{"formula": "reaction Ni(CH2CHCH2)(Cp)* → Ni(Cp)* + CH2CHCH2* on Si-terminated NiSi2(111) precovered with 15.6 Si per nm²", "case": "1.15 nm² cell", "xc": "optB88-vdW//rev-vdW-DF2", "remark": "the same calculation in rev-vdW-DF2 missed its lab check on clean surfaces' barriers; the surface itself rearranges; the layer rearranges into a lower form than its reference; the barrier may be far too high, as the path may not begin at the reactant's lowest pose; the path may rise further; only an estimate, as no saddle converged", "energy barrier for the surface reaction from the adsorbed initial state [eV]": 0.80}
{"formula": "4H-carborundum", "case": "phosphorus replacing silicon neighboring boron replacing carbon (PSi–BC), 4H polytype, charge +1, spin 1/2, on the quasi-cubic site of C and the quasi-cubic site of Si, about C1 symmetry, nucleus: Si with 3 C at 1.87 to 1.91 Å and 1 B at 2.00 Å, 2.0 Å from the atom with the most spin", "xc": "DFT-HSE06", "remark": "the isotropic part lacks core polarization", "weakest principal silicon-29 hyperfine coupling [MHz]": 14.3, "intermediate-magnitude principal value of the ²⁹Si hyperfine tensor [MHz]": 16.2, "largest-magnitude principal value of the ²⁹Si hyperfine tensor [MHz]": -25.0}